Computed values

tetragonal YLuV2O8 (I-4) by DFT-r2SCAN (remark: doubtful: it includes the strain energy of another functional's geometry) → mixing energy relative to LuVO4 and YVO4 in the I41/a structure 0.951 meV per atom